Crystal & Symmetry & System & Theory & Remark & Result & experiment \\
\hline
HfAuIn & P-6m2 & Ge substituting for In, 1 in 12 & DFT (PBEsol) & doubtful & near-Fermi-level density of states (DOS, window half-width ≈ 0.4 eV) 0.454 states/eV per atom & - \\
tetragonal SnTe$_{3}$ & #123 & (110) facet, 12.6 Å thick film & DFT (r2SCAN) & - & calculated E$_{g}$ 0.00 eV & - \\
rhombohedral Ti$_{3}$AgTe$_{6}$ & #148 & (10$\bar{1}$0) facet, 7.6 Å thick film & DFT (PBEsol) & - & near-Fermi-level density of states (DOS, window half-width ≈ 0.2 eV) 0.707 states/eV per atom & - \\
triclinic ReTe$_{2}$ (rhenium ditelluride) & #2 & sheet, 2-layer slab & DFT-LDA & - & valence band maximum below the vacuum level 4.72 eV & - \\
orthorhombic LaAuIn$_{3}$ & #42 & - & PET-OMAD-S (machine-learned potential) & - & bulk modulus B$_{0}$ 63 GPa & - \\
δ-Al$_{3}$Ni$_{2}$ & - & - & N12 & - & near-Fermi-level density of states (DOS, window half-width ≈ 0.4 eV) 0.294 states/eV per atom & - \\
orthorhombic Y$_{2}$Ge$_{5}$ & #59 & (100) facet, 9.7 Å thick film & r2SCAN+rVV10 & doubtful: it includes the strain energy of another functional's geometry & surface energy 1.21 J/m2 & - \\
ScTiNi4Al2 & P4/mmm & - & BEEF-vdW & - & near-Fermi-level density of states (DOS, window half-width ≈ 0.4 eV) 0.708 states/eV per atom & - \\
hexagonal SrAgBi & #186 & (11$\bar{2}$0) facet, 4.9 Å thick film & DFT (PBEsol) & - & mean NN distance 2.907 Å; film thickness measured between the outermost atomic centers 2.625 Å; separation of the closest pair of atoms 2.887 Å & - \\
trigonal InAlAs$_{2}$ & #156 & (11$\bar{2}$0) facet, 8.3 Å thick film & DFT-LDA & - & EA 3.95 eV & - \\
rhombohedral NaCrF$_{6}$ & #148 & Mn dopant on a Cr site, substituted fraction x = 1/4 & hybrid DFT (HSE06) & - & total spin moment per cell 3 μB; highest spin magnetic moment among all atomic sites 0.996 μB & - \\
Au8Ag3Al2 & Cmmm & (010) surface, 22.4 Å film & r2SCAN+SOC & - & work function φ 4.33 eV & - \\
tetragonal SrTa$_{2}$O$_{6}$ (strontium metatantalate) & #123 & Nb dopant on a Ta site, substituted fraction x = 1/8 & hybrid DFT (HSE06) & - & calculated maximum gap around the Fermi energy 3.409 eV; calculated ε(lowest unoccupied) − ε(highest occupied) 3.409 eV & undoped SrTa2O6 (orthorhombic, Pnma): band gap 4.4 eV \\
cubic Cs$_{2}$TaBr$_{6}$ & #225 & - & MACE-MPA-0 (machine-learned potential) & - & formation enthalpy -1.52 eV per atom & - \\
tetragonal GeS$_{2}$ (germanium disulfide) & #137 & Sc dopant on a Ge site, substituted fraction x = 1/8 & SOGGA11 & doubtful: the moment doesn't fit the electron count, so bands are partly filled on this k-mesh & total spin moment per cell 0.554 μB; highest spin magnetic moment among all atomic sites 0.068 μB & - \\
Ga5Al3Sb8 & Cmm2 & Se substituting for Sb (next to 3 Al and 1 Ga), 1 in 16 & vdW-DF-C09 & doubtful: it includes the strain energy of another functional's geometry & energy of substitution -0.26 eV & - \\